First-principles data

Formula & Space group & Theory & Result \\
\hline
Mg4ZnSe5 & P21 & r2SCAN & density 3.62 g/cm³; energy above competing phases 8 meV/atom; cohesive energy 3.44 eV/atom \\
monoclinic Mg2In2Te5 & No. 5 & DD-r²SCANH with spin-orbit coupling & calculated band gap 2.15 eV \\